formula & symmetry & case & method & remark & result \\
\hline
gas-phase dissociative electron attachment e⁻ + tBuNH2 → (CH3)2CNH2 + CH3⁻ & - & parent molecule: tert-butylamine & r2SCAN-D4//ωB97X-D3(BJ) & not checked against measurements & thermochemical threshold energy at 0 K 3.16 eV \\
a proton bound to N at the 180° domain wall on (10-10) in wurtzite AlN & - & the zigzag inversion boundary IDB*, charge +1, one defect per 93 Å² of wall, wall moving held flat & HSE06 on r2SCAN+rVV10 geometries & not checked against measurements; the defect partly reverses its neighbours; uncorrected for its images' field, which can attract the wall & barrier for the wall to step through the defect (easier direction) 2.473 eV; barrier for the wall to step through the defect (harder direction) 3.230 eV; highest overall climb for the wall to pass the defect (easier direction) 3.642 eV; highest overall climb for the wall to pass the defect (harder direction) 3.667 eV \\
one He atom on free-standing graphene with a ten-atom hole (two fused rings) whose 8 rim atoms each carry one H & - & - & r2SCAN+rVV10 & - & zero-point correction to the energy relative to the free gas (at the transition state for passing through) 0.023 eV \\
adsorbate-free Cu(111) & - & B atom (bonded to 3 Cl, and to 3 Cu of the surface) of intact adsorbed BCl3, coverage 1.14 × 10¹⁴ cm⁻² & r2SCAN ΔSCF on r2SCAN+rVV10 geometries & its lab check passed, but had no case like this & core-level B 1s binding energy (from the Fermi level, calibrated to one measured line) 191.44 eV \\
O-enriched TiN(001)/a-Al$_{2}$O$_{3}$/TiN(001) stack (+5.2 O/nm²) & - & interface number 1 & HSE & one small model of the interface; this method failed its lab check on electron barriers & hole barrier from the Fermi level to the oxide's VBM 2.01 eV \\
bare Ru(0001) & - & reaction HfCp(NMe2)3 → C11H22HfN3* + H* (by C-H scission; HfCp(NMe2)3 = (cyclopentadienyl)tris(dimethylamido)hafnium) at a full inhibitor layer of N,N-dimethylaniline (bound by PhNMe2 → C8H10N* + ½ H2; 1.9 per nm²), 1.57 nm² cell, gas at 10 Pa & transition-state theory on r2SCAN+rVV10 & not checked against measurements; a product has no bond to the surface, and might desorb; assumes that the H is carried off; with estimated vibrations & log10 of the net rate per site in s⁻¹, ignoring competing reactions (150 °C) -12.4; log10 of the net rate per site in s⁻¹, ignoring competing reactions (250 °C) -11.3; log10 of the net rate per site in s⁻¹, ignoring competing reactions (350 °C) -10.6 \\
gas-phase dissociative ionization e⁻ + MoCp2Me → MoCpMe⁺ + Cp + 2 e⁻ & - & - & r2SCAN-D4//ωB97X-D3(BJ) & not checked against measurements & thermochemical threshold energy at 0 K 10.04 eV \\
monoclinic hafnium oxide & P2$_{1}$/c, no. 14 & As replacing Hf, charge -2, spin 1/2, about C1 symmetry, nucleus: As with 2 O at 1.85 to 1.86 Å, part of the defect and with the most spin & HSE & this charge is never the stable one; the isotropic part lacks core polarization; in a test radical the isotropic part was over 25% off the all-electron value & principal ⁷⁵As hyperfine value (smallest in size) -420 MHz; principal ⁷⁵As hyperfine value (middle in size) -434 MHz; principal ⁷⁵As hyperfine value (largest in size) 444 MHz \\
Si$_{32}$C$_{16}$O$_{48}$H$_{32}$ model of organosilicate glass (SiCOH) in which one bridge in four is CH$_{2}$ & - & reaction Si-C + HCl → Si-Cl + H-C of one molecule with one Si-C bond, scission of a representative 1.86 Å bond, with 2 O and 2 C around the attacked silicon and 2 H and 2 Si around the leaving carbon, whose other bonds lie 107°, 110° and 115° from it & r2SCAN+rVV10 & this method missed its lab check on reaction energies; the glass is a bond-switching model & reaction energy (from the free gas and the empty glass, negative if favourable) 0.27 eV \\
α-gallium nitride & - & Si replacing Ga paired with the H interstitial, charge 0, Cs symmetry, local vibrational mode: the 8th highest of 11, mostly of atoms other than the defect's H and Si, in a phonon gap & r²SCAN & its lab check passed, but had no case like this & isotope shift of the harmonic wavenumber (³⁰Si in place of ²⁸Si at the defect's Si) -1.2 cm-1; isotope shift of the harmonic wavenumber (¹⁵N in place of ¹⁴N at an N 1.82 Å from the defect's Si) -8.2 cm-1 \\
VN & P-6m2 & Co migration by the vacancy mechanism, on N's site, paired with a vacancy of N & optB86b-vdW on r2SCAN geometries & the same calculation in r2SCAN missed its lab check; an upper bound; a lower path may be missing & activation energy of diffusion at a fixed vacancy concentration 2.34 eV \\
CuAl (001) surface & C2/m, no. 12 & outer planes as cut: Cu/Cu/Al/AlCu at depths of 0.0/0.1/1.3/1.4 Å, axes: 12.1 × 4.1 × 6.9 Å & rev-vdW-DF2 & not checked against measurements & surface energy (at mid-range chemical potentials) 1.72 J/m²; surface energy (Al-poor limit) 1.63 J/m²; surface energy (Al-rich limit) 1.81 J/m² \\